First-principles data

r2SCAN+rVV10 run on YCdInCl6 in P-31c finished: electron density-of-states effective mass = 0.76 mₑ, effective density of states for electrons at T = 300 K = 1.7e+19 per cm³, ΔE to next CB = 0.12 eV, hole eff. mass = 1.3 mₑ, density of states effective mass of holes = 2.3 mₑ, NV (300 K) = 8.9e+19 per cm³
r2SCAN+rVV10 run on CsFeZrSe₃ in P2₁/m finished: electron density-of-states effective mass = 1.9 mₑ, effective density of states for electrons at T = 300 K = 6.6e+19 per cm³, energy separation to the next conduction band of the same spin = 0.12 eV, hole eff. mass = 8.7 mₑ, density of states effective mass of holes = 5.8 mₑ, NV (300 K) = 3.5e+20 per cm³
r2SCAN+U+rVV10 run on C₇H₁₀CoN₂O₁₁ in P1̄ finished: electron density-of-states effective mass = 13 mₑ, effective density of states for electrons at T = 300 K = 1.2e+21 per cm³, energy separation to the next conduction band of the same spin = 0.01 eV, energy separation to the opposite-spin conduction band minimum = 0.01 eV, hole eff. mass = 42 mₑ, density of states effective mass of holes = 10 mₑ
r2SCAN+rVV10 run on C₁₄H₁₀N₄O₆Zn in P1̄ finished: electron density-of-states effective mass = 2.2 mₑ, effective density of states for electrons at T = 300 K = 8e+19 per cm³, ΔE to next CB = 0.03 eV, density of states effective mass of holes = 18 mₑ, NV (300 K) = 1.9e+21 per cm³, splitting of the top two valence bands = 0.15 eV
r2SCAN+rVV10 run on Tl₂PrNdS₄ in P2/m finished: electron density-of-states effective mass = 1.8 mₑ, effective density of states for electrons at T = 300 K = 6.1e+19 per cm³, ΔE to next CB = 0.02 eV, hole eff. mass = 0.36 mₑ, density of states effective mass of holes = 0.37 mₑ, NV (300 K) = 5.6e+18 per cm³
r2SCAN+rVV10 run on CoAu₃(NH₃)₆(CN)₆·2H₂O in P1̄ finished: electron density-of-states effective mass = 4.2 mₑ, effective density of states for electrons at T = 300 K = 2.2e+20 per cm³, ΔE to next CB = 0.06 eV, hole eff. mass = 3.8 mₑ, density of states effective mass of holes = 4.2 mₑ, NV (300 K) = 2.2e+20 per cm³
r2SCAN+rVV10 run on ordered Hg₀.₅Zn₀.₅Se in Pna2₁ finished: electron density-of-states effective mass = 0.057 mₑ, effective density of states for electrons at T = 300 K = 3.4e+17 per cm³, ΔE to next CB = 1.19 eV, hole eff. mass = 0.89 mₑ, density of states effective mass of holes = 1.3 mₑ, NV (300 K) = 3.6e+19 per cm³
r2SCAN meta-GGA run on MgSnGeO₅ in C2/c finished: electron density-of-states effective mass = 0.32 mₑ, effective density of states for electrons at T = 300 K = 4.5e+18 per cm³, ΔE to next CB = 3.28 eV, hole eff. mass = 3.0 mₑ, density of states effective mass of holes = 3.4 mₑ, NV (300 K) = 1.6e+20 per cm³
r2SCAN+rVV10 run on ordered Cs₁.₅Rb₀.₅Te in P4̄m2 finished: electron density-of-states effective mass = 0.33 mₑ, effective density of states for electrons at T = 300 K = 4.7e+18 per cm³, ΔE to next CB = 0.56 eV, hole eff. mass = 3.1 mₑ, density of states effective mass of holes = 3.4 mₑ, NV (300 K) = 1.6e+20 per cm³
r2SCAN+rVV10 run on C₆H₄N₆ in P2₁/c finished: electron density-of-states effective mass = 6.3 mₑ, effective density of states for electrons at T = 300 K = 4e+20 per cm³, ΔE to next CB = 0.00 eV, hole eff. mass = 4.6 mₑ, density of states effective mass of holes = 4.7 mₑ, NV (300 K) = 2.6e+20 per cm³
r2SCAN+rVV10 run on MgPuI₆ in P3̄1m finished: electron density-of-states effective mass = 16 mₑ, effective density of states for electrons at T = 300 K = 1.6e+21 per cm³, energy separation to the next conduction band of the same spin = 0.22 eV, hole eff. mass = 1.4 mₑ, density of states effective mass of holes = 2.2 mₑ, NV (300 K) = 8.2e+19 per cm³
r2SCAN meta-GGA run on NaAgInF₆ in P4₂nm finished: electron density-of-states effective mass = 9.1 mₑ, effective density of states for electrons at T = 300 K = 6.9e+20 per cm³, energy separation to the next conduction band of the same spin = 0.00 eV, density of states effective mass of holes = 34 mₑ, NV (300 K) = 4.9e+21 per cm³, ΔE to next VB (same spin) = 0.00 eV
r2SCAN+rVV10 run on Cs₃Sc₂PuS₆ in C2/m finished: electron density-of-states effective mass = 3.1 mₑ, effective density of states for electrons at T = 300 K = 1.4e+20 per cm³, energy separation to the next conduction band of the same spin = 0.00 eV, density of states effective mass of holes = 20 mₑ, NV (300 K) = 2.2e+21 per cm³, ΔE to next VB (same spin) = 0.14 eV
r2SCAN meta-GGA run on LiYO₂ in Pnma finished: electron density-of-states effective mass = 1.2 mₑ, effective density of states for electrons at T = 300 K = 3.2e+19 per cm³, ΔE to next CB = 0.00 eV, hole eff. mass = 3.8 mₑ, density of states effective mass of holes = 5.9 mₑ, NV (300 K) = 3.6e+20 per cm³
r2SCAN+rVV10 run on NaCmCl₄ in P1̄ finished: electron density-of-states effective mass = 26 mₑ, effective density of states for electrons at T = 300 K = 3.3e+21 per cm³, energy separation to the next conduction band of the same spin = 0.04 eV, hole eff. mass = 4.4 mₑ, density of states effective mass of holes = 5.4 mₑ, NV (300 K) = 3.1e+20 per cm³
r2SCAN meta-GGA run on BiMg2ZrO6 in R3 finished: electron density-of-states effective mass = 1.2 mₑ, effective density of states for electrons at T = 300 K = 3.3e+19 per cm³, energy separation to the next conduction band of the same spin = 3.76 eV, energy separation to the opposite-spin conduction band minimum = 3.77 eV, hole eff. mass = 5.2 mₑ, density of states effective mass of holes = 13 mₑ
r2SCAN+rVV10 run on C₆H₉ClN₂O₂ in C2/c finished: electron density-of-states effective mass = 4.6 mₑ, effective density of states for electrons at T = 300 K = 2.5e+20 per cm³, ΔE to next CB = 0.02 eV, hole eff. mass = 6.6 mₑ, density of states effective mass of holes = 10 mₑ, NV (300 K) = 8.2e+20 per cm³
r2SCAN+rVV10 run on RbNb₄Br₁₁ in Pmma finished: electron density-of-states effective mass = 2.8 mₑ, effective density of states for electrons at T = 300 K = 1.2e+20 per cm³, ΔE to next CB = 0.00 eV, hole eff. mass = 3.0 mₑ, density of states effective mass of holes = 4.7 mₑ, NV (300 K) = 2.5e+20 per cm³
r2SCAN+rVV10 run on Pb₂CuO₂Cl₂ in I4/mmm finished: electron density-of-states effective mass = 2.8 mₑ, effective density of states for electrons at T = 300 K = 1.2e+20 per cm³, energy separation to the next conduction band of the same spin = 2.42 eV, hole eff. mass = 0.70 mₑ, density of states effective mass of holes = 2.9 mₑ, NV (300 K) = 1.2e+20 per cm³
r2SCAN+rVV10 run on CuTaF₆ in C2/m finished: electron density-of-states effective mass = 8.8 mₑ, effective density of states for electrons at T = 300 K = 6.5e+20 per cm³, ΔE to next CB = 0.04 eV, hole eff. mass = 5.1 mₑ, density of states effective mass of holes = 7.5 mₑ, NV (300 K) = 5.1e+20 per cm³
r2SCAN meta-GGA run on TaSb₃O₈ in P1 finished: electron density-of-states effective mass = 1.2 mₑ, effective density of states for electrons at T = 300 K = 3.2e+19 per cm³, ΔE to next CB = 0.62 eV, hole eff. mass = 6.0 mₑ, density of states effective mass of holes = 5.8 mₑ, NV (300 K) = 3.5e+20 per cm³
r2SCAN meta-GGA run on MgV₂Co₃Sb₃ in Cc finished: electron density-of-states effective mass = 3.0 mₑ, effective density of states for electrons at T = 300 K = 1.3e+20 per cm³, ΔE to next CB = 0.10 eV, hole eff. mass = 3.6 mₑ, density of states effective mass of holes = 6.6 mₑ, NV (300 K) = 4.3e+20 per cm³
r2SCAN+rVV10 run on PbYCuTe3 in Cmcm finished: electron density-of-states effective mass = 1.2 mₑ, effective density of states for electrons at T = 300 K = 3.2e+19 per cm³, ΔE to next CB = 0.25 eV, hole eff. mass = 0.56 mₑ, density of states effective mass of holes = 0.80 mₑ, NV (300 K) = 1.8e+19 per cm³
r2SCAN+rVV10 run on KNaNp₂Br₈ in P1̄ finished: electron density-of-states effective mass = 11 mₑ, effective density of states for electrons at T = 300 K = 9.2e+20 per cm³, energy separation to the next conduction band of the same spin = 0.00 eV, energy separation to the opposite-spin conduction band minimum = 0.83 eV, hole eff. mass = 5.1 mₑ, density of states effective mass of holes = 3.7 mₑ